Computed values

crystal & symmetry & case & method & remark & result \\
\hline
Sn$_4$Si$_7$Ge & Cm & - & PET-MAD-S 1.6 (machine-learned potential) & - & longitudinal speed of sound in a polycrystal 5.223 km/s; transverse speed of sound in a polycrystal 2.955 km/s; elastic Debye temperature 334.9 K \\
niobium zirconium nitride (NbZrN$_2$) & P$\bar{6}$m2 & (11$\bar{2}$0)-oriented surface, film 6.1 angstroms in thickness & r²SCAN & doubtful: it includes the strain energy of another functional's geometry & surface energy 2.48 J/m2 \\
TaNb3N4 & Pmm2 & - & PBEsol & - & formation energy -1.37 eV/atom \\
lead tin titanium oxide (Pb$_2$SnTiO$_6$) & R3m & bismuth atom occupying a lead lattice site (site 2 of 2), 1 in every 6 substituted & r²SCAN & - & lattice constant a 5.725 Å; lattice constant c 14.09 Å; mean distance from the doped site to its 3 nearest neighbours 2.212 Å; change in volume per atom 1.824 % \\
yttrium scandium indium nitride (YSc$_2$InN$_4$) & I4/mmm & - & PBEsol & - & bulk modulus 189 GPa \\
scandium aluminum indium nitride (Sc$_6$Al$_3$InN$_{10}$) & Amm2 & - & PBE & - & formation energy -1.35 eV/atom \\
Ga$_2$SeS & P$\bar{3}$m1 & neutral lithium interstitial, pure-element reservoirs, 48-atom supercell & LDA & doubtful: it includes the strain energy of another functional's geometry & formation energy -0.43 eV \\
Co-Pt-Ni compound CoPtNi & P3m1 & - & PBEsol & - & density of states within about 0.4 eV of the Fermi level 1.190 states/eV per atom; spin polarisation near the Fermi level -63.80 %; shear modulus (Hill average) 114.3 GPa; Young's modulus (Hill average) 296.8 GPa; elastic constant C11 441.6 GPa; elastic constant C12 173.4 GPa \\
HfTiN2 & Pmmn & (010) surface, 6.6 Å film & rev-vdW-DF2 & - & density of states within about 0.2 eV of the Fermi level 0.371 states/eV per atom \\
silver aluminum sulfide (AgAlS$_2$) & P3m1 & (11$\bar{2}$0)-oriented surface, film 5.2 angstroms in thickness & PBEsol & - & surface energy 0.66 J/m2 \\
Pt-Pd-Zn compound PtPdZn$_2$ & Cmcm & - & PET-OMAD-S (machine-learned potential) & - & shear modulus (Hill average) 63.69 GPa; Young's modulus (Hill average) 169.7 GPa \\
Sc3InN4 & Pmmm & Al substituting for In, 1 in 4 & PET-MAD-S 1.6 (machine-learned potential) & - & substitution energy -2.46 eV \\
In$_3$Ga$_3$Se$_2$Te$_4$ & Cm & - & r²SCAN+D3(BJ) & - & mean electron effective mass 0.25 m_e \\
Ag$_2$CO$_3$ & P2$_1$/m & (001)-oriented surface, film 4.9 angstroms in thickness & HSE06@PBE & - & computed smallest direct gap 3.303 eV \\
tin silicide (Sn$_3$Si$_5$) & R3m & neutral silicon vacancy (site 5 of 5), 32-atom host supercell & PBE & - & density of states within about 0.4 eV of the Fermi level 0.169 states/eV per atom \\
ZrTi3NbN5 & I4mm & - & r²SCAN & - & lattice constant a 3.086 Å; lattice constant c 21.81 Å \\
chalcopyrite CuGaSe2 & I-42d & Ni substituting for Cu, 1 in 8 & BLYP & - & net spin moment of the cell 1.074 μB; largest spin moment on one atom 0.776 μB \\
zirconium molybdenum phosphide (ZrMoP$_2$) & P$\bar{6}$m2 & (11$\bar{2}$0)-oriented surface, film 4.9 angstroms in thickness & PBE & doubtful: it includes the strain energy of another functional's geometry & surface energy 1.94 J/m2 \\
In$_8$Se$_5$S$_3$ & Pm & neutral selenium vacancy (site 1 of 5), pure-element reservoirs, 32-atom supercell & PBE+D3 & doubtful: it includes the strain energy of another functional's geometry & formation energy 2.23 eV \\
Ru-Cu-Al compound RuCuAl & F$\bar{4}$3m & neutral ruthenium vacancy, pure-element reservoirs, 24-atom supercell & PBE & - & formation energy -0.80 eV \\
YScInN3 & I4mm & - & PBEsol & without LO-TO splitting & highest zone-center phonon frequency 576 cm-1 \\
Al2AsSb & Cm & - & B3LYP & - & computed band gap 1.57 eV \\
Pt-Ag compound Pt$_3$Ag$_2$ & C2/m & - & r²SCAN & - & shortest distance between two atoms 2.774 Å \\
Sn$_2$S$_2$SeTe & P3m1 & neutral tellurium vacancy, 24-atom host supercell & r²SCAN+D3(BJ) & - & mean outward shift of the defect site's first shell of neighbours -0.008 Å; largest shift of a host atom 0.123 Å \\